| Formula | Case | Functional | Remark | Result |
|---|---|---|---|---|
| Cu(111) (clean surface) | C atom (bonded to 3 H and C) of intact adsorbed HNEtMe, coverage 1.14 × 10¹⁴ cm⁻² | RPBE ΔSCF on r2SCAN+rVV10 geometries | its lab check passed, but had no case like this; the hole is probably overscreened in this small cell | E_B(C 1s) (E_F = 0, calibrated to one experimental line) 284.97 eV |
| Pt(111) (clean surface) | C atom (in C2H5; bonded to 2 H and C, and to Pt of the surface) of the adsorbed product of the step ZnEt2 → ZnEt* + Et*, coverage 0.94 × 10¹⁴ cm⁻² | RPBE ΔSCF on r2SCAN+rVV10 geometries | its lab check passed, but had no case like this; the program warned about the relaxation's electronic state; the product may have lower forms | E_B(C 1s) (E_F = 0, calibrated to one experimental line) 283.20 eV |
| pristine (0001) facet of β-phase Si3N4 | C atom (bonded to 3 H and N; C-N 1.50 Å) of intact adsorbed Sn(NMe2)4, coverage 0.67 × 10¹⁴ cm⁻² | HSE06 ΔSCF on r2SCAN+rVV10 geometries | its lab check passed, but had no case like this; the surface is metastable, as it has a lower form | C 1s core ionization energy (relative to the vacuum level of the surface with no adsorbate, calibrated using one experimental peak) 290.57 eV |
| clean (001) face of HfO2 in the monoclinic phase | C atom (in C3H7O; bonded to H, O and 2 C) of reacted iPrOH (split into C3H7O (on Hf) and H (on O)), coverage 0.95 × 10¹⁴ cm⁻² | HSE06 ΔSCF on r2SCAN+rVV10 geometries | its lab check passed, but had no case like this; the surface is metastable, as it has a lower form; other products may be lower | C 1s core ionization energy (relative to the vacuum level of the surface with no adsorbate, calibrated using one experimental peak) 291.85 eV |
| bare (1-102) surface of α-Al2O3 | C atom (bonded to 2 O and C, and to O of the surface) of intact adsorbed acetic acid, coverage 0.82 × 10¹⁴ cm⁻² | r2SCAN ΔSCF on r2SCAN+rVV10 geometries | at best metastable, as a reacted form is lower | C 1s core ionization energy (relative to the vacuum level of the surface with no adsorbate, calibrated using one experimental peak) 294.91 eV |
| bare diamond(100), with symmetric dimers (2×1) | surface C atom (bonded to 3 C, and to Si of the adsorbate; 0.1 Å above the adsorbate-free surface's top heavy atom) beside reacted SiH4 (split into SiH3 (on C) and H (on C)), coverage 0.99 × 10¹⁴ cm⁻² | PBEsol ΔSCF on r2SCAN+rVV10 geometries | its lab check passed, but had no case like this; other products may be lower | C 1s core ionization energy (relative to the vacuum level of the surface with no adsorbate, calibrated using one experimental peak) 290.29 eV; C 1s chemical shift referenced to the substrate's own C 1s line -0.78 eV |
| (2×2)-O/Ru(0001) (0.25 ML, hcp hollow) | C atom (in C12H9Co2O6; bonded to O and Co, and to Ru of the surface) of reacted dicobalt hexacarbonyl tert-butylacetylene (split into C12H9Co2O6 (on O and Ru) and H (on Ru)), coverage 0.57 × 10¹⁴ cm⁻² | PBEsol ΔSCF on r2SCAN+rVV10 geometries | its lab check passed, but had no case like this; other products may be lower | E_B(C 1s) (E_F = 0, calibrated to one experimental line) 285.68 eV |
| silanol-terminated SiO2 (α-cristobalite, (101) face) with 4.9 single ≡Si–OH sites per nm² | C atom (in C4H10AlO3; bonded to 3 H and C) of the adsorbed product of the step O-AlEt2* + O3 → O-AlEt(CH2CH2-OOOH)* (earlier: AlEt3 monomer binds at O-H and loses Et as C2H6), coverage 0.61 × 10¹⁴ cm⁻² | PBEsol ΔSCF on r2SCAN+rVV10 geometries | its lab check passed, but had no case like this; the product may have lower forms | C 1s core ionization energy (relative to the vacuum level of the surface with no adsorbate, calibrated using one experimental peak) 290.06 eV |
| bare anatase TiO2(101) | C atom (in C4F6; bonded to 2 F and 2 C; one of 2 alike) of reacted hexafluorobutadiene (rearranged), coverage 0.86 per nm² | PBEsol ΔSCF on r2SCAN+rVV10 geometries | its lab check passed, but had no case like this; other products may be lower | C 1s core ionization energy (relative to the vacuum level of the surface with no adsorbate, calibrated using one experimental peak) 296.17 eV |
| Si(100)-(2×1):F with F–Si–Si–F dimers | C atom (in C6H18N3Sn; bonded to 3 H and N; one of 6 alike) of reacted Sn(NMe2)4 (split into C6H18FN3Sn (with F from the slab, with no bond to the surface) and C2H6N (on Si)), coverage 0.85 × 10¹⁴ cm⁻² | HSE06 ΔSCF on r2SCAN+rVV10 geometries | its lab check passed, but had no case like this; other products may be lower | C 1s core ionization energy (relative to the vacuum level of the surface with no adsorbate, calibrated using one experimental peak) 291.47 eV |
| Mo(110) (clean surface) | C atom (bonded to 3 H and Pt, and to Mo of the surface; one of 2 alike) of intact adsorbed Pt(MeCp)Me3, coverage 0.89 × 10¹⁴ cm⁻² | PBEsol ΔSCF on r2SCAN+rVV10 geometries | its lab check passed, but had no case like this; partly dissociated, with a bond stretched by over 18% | E_B(C 1s) (E_F = 0, calibrated to one experimental line) 284.09 eV |
| clean GaN(10-10) slab | C atom (bonded to 3 H and N; one of 2 alike) of intact adsorbed SiMe3(NMe2), coverage 1.01 × 10¹⁴ cm⁻² | HSE06 ΔSCF on r2SCAN+rVV10 geometries | its lab check passed, but had no case like this; at best metastable, as a reacted form is lower | C 1s core ionization energy (relative to the vacuum level of the surface with no adsorbate, calibrated using one experimental peak) 290.98 eV |
| bare AlN(10-10) | C atom (bonded to H, 2 C and Co; one of 5 alike) of intact adsorbed CoCp(CO)2, coverage 1.08 per nm² | HSE06 ΔSCF on r2SCAN+rVV10 geometries | its lab check passed, but had no case like this | C 1s core ionization energy (relative to the vacuum level of the surface with no adsorbate, calibrated using one experimental peak) 290.16 eV |
| W(110) (clean surface) | C atom (bonded to 3 H and N; one of 9 alike) of intact adsorbed Ta(NMe2)5, coverage 0.88 × 10¹⁴ cm⁻² | PBEsol ΔSCF on r2SCAN+rVV10 geometries | its lab check passed, but had no case like this; partly dissociated, with a bond stretched by over 18%; at best metastable, as a reacted form is lower | E_B(C 1s) (E_F = 0, calibrated to one experimental line) 285.15 eV |
| hydroxyl-covered monoclinic ZrO2(-111) with a bridging OH density of 4.5 × 10¹⁴ cm⁻² | C atom (bonded to 3 H and C; one of 3 alike) of intact adsorbed NEt3, coverage 0.75 × 10¹⁴ cm⁻² | r2SCAN ΔSCF on r2SCAN+rVV10 geometries | its lab check passed, but had no case like this | C 1s core ionization energy (relative to the vacuum level of the surface with no adsorbate, calibrated using one experimental peak) 290.01 eV |
| clean GaAs(110) slab | C atom (bonded to O and 2 C, and to As of the surface) of intact adsorbed hexafluoroacetylacetone (enol), coverage 0.74 × 10¹⁴ cm⁻² | HSE06 ΔSCF on r2SCAN+rVV10 geometries | its lab check passed, but had no case like this | C 1s core ionization energy (relative to the vacuum level of the surface with no adsorbate, calibrated using one experimental peak) 291.67 eV |